| Compound | Case | Method | Remark | ¹⁷O quadrupole coupling constant (C_Q) [MHz] | Quadrupolar asymmetry |
|---|---|---|---|---|---|
| InGaZnO4 in the amorphous state | O atom (bonded to 1 In and 2 Ga; 3.95 Å from the defect) at an O vacancy (charge +2; the missing O was bonded to 2 In, 1 Ga and 1 Zn; nearest metals Ga at 2.2 Å, Zn at 2.4 Å, In at 2.4 Å, In at 3.0 Å and Zn at 3.4 Å) | DFT-r2SCAN | such values missed their lab check; a learned potential made the glass | 3.56 | 0.78 |